r2SCAN predicts that orthorhombic Ca2IrCuN2 (Pmmm) has a volume of 15.9 A^3/atom. r²SCAN+D3(BJ) predicts that Zn2TiSnO6 (R3) has a volume of 10.8 A^3/atom.